Simulation summary

1. CsCeSn$_{2}$Cl$_{8}$ (P-1): r²SCAN+U Ce spin moment magnitude (with SOC) 0.98 μ_B, total spin moment (SOC included) 0.99 μB per formula unit
2. MnRhSn$_{4}$ (I422): r²SCAN Mn spin moment magnitude (with SOC) 3.53 μ_B, Rh spin moment magnitude (with SOC) 0.30 μ_B
3. Tl3Bi2PuTe6 (C2/m): r²SCAN+rVV10 Pu spin moment magnitude (with SOC) 4.80 μ_B
4. Gd$_{2}$Cu$_{2}$O$_{2}$TeSe (P4mm): r²SCAN Gd spin moment magnitude (with SOC) 6.82 μ_B
5. Rb2TlCu2F7 (I4/mmm): r²SCAN Cu spin moment magnitude (with SOC) 0.75 μ_B
6. CrTe$_{2}$ (P6$_{3}$/mmc): r²SCAN+rVV10 Cr spin moment magnitude (with SOC) 2.81 μ_B
7. Li$_{3}$AgNp$_{2}$S$_{6}$ (C2/m): r²SCAN Np spin moment magnitude (with SOC) 2.70 μ_B
8. Yb$_{3}$Pd$_{4}$ (R-3): r²SCAN Yb spin moment magnitude (with SOC) 0.27 μ_B, total spin moment (SOC included) 0.79 μB per formula unit
9. ScMgHf2 (P4mm): r²SCAN Sc spin moment magnitude (with SOC) 0.35 μ_B
10. Ra$_{2}$MnAs$_{2}$ (Ibam): r²SCAN+rVV10 Mn spin moment magnitude (with SOC) 4.07 μ_B
11. K$_{2}$Np$_{3}$SnS$_{8}$ (R3m): r²SCAN+rVV10 Np spin moment magnitude (with SOC) 2.74 μ_B
12. Sr3YbIrO6 (R-3c): r²SCAN Yb spin moment magnitude (with SOC) 0.68 μ_B
13. VPd$_{5}$Au$_{6}$ (Cmmm): r²SCAN V spin moment magnitude (with SOC) 2.17 μ_B
14. Sr$_{2}$Np$_{2}$O$_{7}$ (P2$_{1}$/m): r²SCAN Np spin moment magnitude (with SOC) 1.56 μ_B
15. monoclinic In2UBr6 (P21/c): r²SCAN+U U spin moment magnitude (with SOC) 1.85 μ_B, total spin moment (SOC included) 1.90 μB per formula unit
16. Cs$_{3}$Ba$_{2}$NpSe$_{6}$ (C2/m): r²SCAN+rVV10 Np spin moment magnitude (with SOC) 2.42 μ_B
17. Cs$_{3}$GaPu$_{2}$Br$_{9}$ (P-3m1): r²SCAN+rVV10 Pu spin moment magnitude (with SOC) 4.98 μ_B
18. Ca$_{2}$TiPt$_{4}$Ga$_{3}$ (P-4m2): r²SCAN Ti spin moment magnitude (with SOC) 0.20 μ_B
19. Y$_{2}$WMnSi$_{2}$C (Cm): r²SCAN Mn spin moment magnitude (with SOC) 2.15 μ_B
20. Fr2TcF7 (C2/c): r²SCAN Tc spin moment magnitude (with SOC) 1.15 μ_B
21. EuSnI$_{4}$ (P2/m): r²SCAN+rVV10 Eu spin moment magnitude (with SOC) 6.90 μ_B, total spin moment (SOC included) 6.98 μB per formula unit
22. MoNi12Sn3 (P4/mmm): r²SCAN Mo spin moment magnitude (with SOC) 0.24 μ_B, total spin moment (SOC included) 0.55 μB per formula unit
23. KCrSn2Cl8 (P-1): r²SCAN+U+rVV10 Cr spin moment magnitude (with SOC) 2.72 μ_B, total spin moment (SOC included) 3.00 μB per formula unit
24. Ta2MnPd8 (C2/m): r²SCAN Mn spin moment magnitude (with SOC) 4.22 μ_B